Simulation summary

At the HSE06 level, SnAlMn in No. 62 (+1.6% biaxial strain in the (001) plane) shows a lowest optical-branch frequency at the BZ center (negative for an imaginary mode) of 92.01 cm^-1.

According to PBEsol, Ga2La2TeSe3 in No. 6 has a lowest optical-branch frequency at the BZ center (negative for an imaginary mode) of 59.94 cm^-1.

At the r2SCAN level, IrMn3Sc2 in No. 166 (remark: doubtful: it relaxed to a cell whose proportions differ from the given one's by over 8%) shows a lowest optical-branch frequency at the BZ center (negative for an imaginary mode) of 78.66 cm^-1.

At the HSE06 level, GaTaZr in No. 74 shows a lowest optical-branch frequency at the BZ center (negative for an imaginary mode) of 86.92 cm^-1.

At the PBEsol level, CdNbIr2 in P4/mmm shows a lowest optical-branch frequency at the BZ center (negative for an imaginary mode) of 79.19 cm^-1.

At the PET-OMat-S (machine-learned potential) level, Bi2Ti4Sb5As in No. 38 (+1.2% biaxial strain in the (010) plane) shows a lowest optical-branch frequency at the BZ center (negative for an imaginary mode) of 59.89 cm^-1.

According to PBEsol, B1 ZnO (-1% uniaxial strain along [001]) has a lowest optical-branch frequency at the BZ center (negative for an imaginary mode) of 220.8 cm^-1.

At the LDA level, hexagonal graphite (C) (+2.4% shear strain between [11-20] and [0001]) shows a lowest optical-branch frequency at the BZ center (negative for an imaginary mode) of 44.40 cm^-1.